Within PBEsol, ordered Mg0.5Zn0.5SnO3 (Imm2) is found to have a B0 of 82 GPa.
In2Cu4TiSc (P4/mmm) was studied in PBEsol, where its lowest zone-centre optic mode frequency (negative when imaginary) equals 49.06 cm-1, its e-ph resistivity at room temperature (I ∥ ab) equals 15.39 μΩ-cm, its phonon contribution to the c-axis resistivity at room temperature equals 15.04 μΩ-cm, its electron-phonon coupling strength λ equals 0.192 and its conduction-electron mean free path at room temperature equals 11.95 nm.
VMgO3 (Cmcm) (biaxial ε∥ = +1.6%, (100) plane) was studied in mTASK, where its magnetic moment per atom equals 0.2 μB per atom.
Within rVV10, GaNbN2 (P3m1) is found to have a ΔEf of -0.5 eV per atom.
Within r2SCAN, HfMgSiO5 (Cc) (pressurized to 12 GPa) is found to have an average volume per atom of 11 Å3/atom.
CrZr2N (R-3m) was studied in r2SCAN (remark: without LO-TO splitting), where its highest optical phonon frequency at Γ equals 490 cm-1.
Ag2Au3 (C2/m) (+2.4% (001) biaxial strain, out-of-plane dimension fixed) was studied in r2SCAN, where its electronic density of states near the Fermi level (within about 0.2 eV) equals 0.258 states/eV per atom, its E_strain equals 15.87 meV/atom and its mean in-plane normal stress in the tension-positive convention equals 5.626 GPa.
Within PBEsol, Ag5Ca (P6/mmm) is found to have an average volume per atom of 20 Å3/atom.
Within LAK, Bi2Te2O7 (C2/m) (-2% [100] uniaxial strain) is found to have a calculated band gap Eg of 3.0 eV.
Within Stillinger-Weber (force field), zinc-blende ZnSe (F-43m) (+0.5% uniaxial strain along [110]) is found to have an E_strain of 0.132 meV/atom and a uniaxial stress (tension positive) of 0.360 GPa.
α-arsenic telluride was studied in r2SCAN+D3(BJ), where its cell parameter a equals 14.57 Å, its cell parameter along the b axis equals 4.019 Å, its unit-cell edge length c equals 9.971 Å, its D_calc equals 6.083 g cm⁻³, its mean distance to the closest neighbouring atom equals 2.703 Å and its lattice parameter β (conventional cell) equals 94.97 °. Measurements on it find a = 14.4 Å (300 K, on the paper's own axes) and a density of 6.25 g/cm³ (monoclinic).
Within HSE06, GaAlPt5 (P4/mmm) is found to have a ΔEf of -0.7 eV per atom.
ordered Cs0.5Rb0.5CdAs (P-3m1) was studied in PET-OMat-S+D3(BJ) (machine-learned potential), where its B0 equals 26 GPa.
AlCuNi (Cmcm) was studied in LDA, where its electronic density of states near the Fermi level (within about 0.2 eV) equals 0.278 states/eV per atom.
AuIrSr4 (P4/mmm) was studied in PBEsol (remark: without LO-TO splitting), where its highest optical phonon frequency at Γ equals 152 cm-1.
Within r2SCAN, ordered In0.5Al0.5P0.75As0.25 (R3m) (+3% (0001) biaxial strain, out-of-plane dimension fixed) is found to have a lowest zone-centre optic mode frequency (negative when imaginary) of 45.38 cm-1.
Hf2TiRh (P4/mmm) (on the lattice of Hf2ZrRh) was studied in rSCAN, where its calculated band gap Eg equals 0.0 eV.
Pd2ZrO6 (P-31m) (+1% [1-100] uniaxial strain) was studied in PBEsol (remark: doubtful), where its εs equals 23.
Within MACE-MPA-0 (machine-learned potential), Nb2VC2 (R-3m) (remark: without LO-TO splitting) is found to have a highest optical phonon frequency at Γ of 643 cm-1.
ordered In0.5GaAl0.5O3 (P1) was studied in LDA (remark: doubtful: it includes the strain energy of another functional's geometry), where its ΔEf equals -2.4 eV per atom.
Within optB88-vdW, Ta2TiC2 (Immm) is found to have an average volume per atom of 13 Å3/atom.
Mg3ZnNi2In3 (P-62m) was studied in MACE-MPA-0 (machine-learned potential) (remark: without LO-TO splitting), where its highest optical phonon frequency at Γ equals 252 cm-1.
Within HSE06, Ba2Sb (I4/mmm) is found to have an electronic density of states near the Fermi level (within about 0.2 eV) of 0.372 states/eV per atom.
In2WTi5 (I4/mmm) was studied in PBEsol, where its lowest zone-centre optic mode frequency (negative when imaginary) equals 89.24 cm-1, its e-ph resistivity at room temperature (I ∥ ab) equals 61.20 μΩ-cm, its phonon contribution to the c-axis resistivity at room temperature equals 121.2 μΩ-cm, its electron-phonon coupling strength λ equals 0.708 and its conduction-electron mean free path at room temperature equals 1.792 nm.